revTPSS predicts that palladium telluride (Pd3Te2) (Cmcm, #63) has a formation energy of -0.32 eV per atom.
DFT-PBEsol predicts that the (110) face of molybdenum silicide (MoSi) (P4/nmm, #129) has a work function of 4.57 eV.
DFT-r2SCAN gives the (112) surface of DyAgSb2 (P4/nmm) an adsorption energy of O by r2SCAN of -0.562 eV, an adsorption energy of OOH by r2SCAN of 2.36 eV and an adsorption energy of O less that of OOH by r2SCAN of -2.92 eV.
learned potential, on a structure that it relaxed and DFT didn't predicts that the (10-1) face of zirconium tantalum carbide (Zr5TaC6) (C2/m, #12) has an adsorption energy of OH by a learned potential, on a structure that it relaxed and DFT didn't of -0.19 eV.
DFT-r2SCAN predicts that the (201) face of CdSb2O6 (P42/mnm, #136) has a surface energy of 1.16 J/m².
DFT-r2SCAN predicts that iridium oxide (IrO3) (R-3c, #167) has a volume of 10.6 Å³ per atom.
DFT-r2SCAN gives the (110) face of neodymium iridium silicide (NdIrSi3) (I4mm, #107) a surface energy of 1.46 J/m².
DFT-r2SCAN gives Sr3GeO5 (I4cm, #108) a net magnetic moment of 0.00 μB per atom.
DFT-r2SCAN predicts that the (100) face of Ag2HgSnSe2S2 (C2, #5) (remark: on (100), next to Ag and S) has a barrier to splitting gaseous H2 in r2SCAN of 1.479 eV, an energy of H2's fragments side by side in r2SCAN of 1.35 eV and a transition-state energy for splitting H2 in r2SCAN of 1.48 eV.
DFT-r2SCAN predicts that the (210) face of intermetallic CeAuZn (Pnma, #62) (remark: on (210), with the saddle 0.42 eV below the gas) has a barrier to splitting gaseous H2O in r2SCAN of 0.00 eV.
DFT-r2SCAN predicts that rubidium silver antimonide (RbAg4Sb2) (R-3m, #166) (NM calculation) has a formation energy of -0.18 eV per atom.
r²SCAN+rVV10 predicts that ScNiSn (Pnma) has a bulk modulus of 113 GPa.
DFT-HSE06 predicts that hafnium gallium carbide (HfGa8C7) (R-3m, #166) has a calculated band gap of 0.56 eV.
DFT-HSE06 gives ordered Mg0.5Zn0.5O (P3m1, #156) a strongest Raman line above 50 cm⁻¹ in HSE06 of 139 cm⁻¹, a scattering efficiency of the strongest Raman line above 50 cm⁻¹ in HSE06 of 12.0 10⁻⁹ per cm and steradian, a scattering efficiency of all the Raman lines above 50 cm⁻¹, longitudinal ones aside, in HSE06 of 36.8 10⁻⁹ per cm and steradian, a share of the strongest Raman line in the spectrum's area, in HSE06 of 32 % and a highest vibration at Γ, without the longitudinal shift, in HSE06 of 548 cm⁻¹.
r²SCAN+rVV10 gives Sr3Ti2O6 (I4/mmm) a net magnetic moment of 0.00 μB per atom.
DFT-r2SCAN predicts that wurtz-stannite Ag2CdSiS4 has a density of 4.52 g/cm³, an energy above competing phases of -13 meV/atom and a cohesive energy of 3.49 eV/atom.